## Ca3Cu12MgO16 in Fm-3, element: Mg
r2SCAN, harmonic results
root-mean-square displacement of Mg along one axis at 298 K by r2SCAN: 0.096 Å